Computed values

Calculations on ordered BiSb2O4Br0.5Cl0.5 [I4/mmm] with rSCAN yield a computed band gap of 1.0 eV. With DFT (r2SCAN), we obtain for LaPd [Pnma] (on the lattice of PuPd) a computed band gap of 0.0 eV.